CeTeCl (Pnma) was studied in HSE06 hybrid DFT, where its calculated bandgap equals 1.5 eV.
CuIn2AsSe2 (I-4m2) was studied in r2SCAN+rVV10, where its calculated bandgap equals 0.0 eV.
Within r2SCAN+rVV10, MgBe4TeSe4 (Cc) is found to have a calculated bandgap of 3.5 eV.
Within r2SCAN meta-GGA, the (112) surface plane of Zr2Ge (I4/mcm) is found to have an E_surf of 2.0 J/m^2.